Simulation summary

Within r²SCAN, ordered Ba0.5Sr1.5Zn in #12 is found to have a ρ × λ (worst axis) of 137 ×10⁻¹⁶ Ω m² and a transport spin polarisation of -9 %.
Within r²SCAN, intermetallic Lu2Co7 in #166 is found to have a ρ × λ (worst axis) of 16.8 ×10⁻¹⁶ Ω m² and a transport spin polarisation of 56 %.
MoNiAsO in #59 was studied in r²SCAN, where its ρ × λ (worst axis) equals 39.7 ×10⁻¹⁶ Ω m².
Within r²SCAN, intermetallic Ba2Sr4Ca3 in #12 is found to have a ρ × λ (worst axis) of 447 ×10⁻¹⁶ Ω m² and a transport spin polarisation of -59 %.